Calculated properties

[HSE06] ordered LuW₀.₅Mo₀.₅ (P4mm, #99) (remark: doubtful: it includes the strain energy of another functional's geometry): ΔEf = 0.20 eV per atom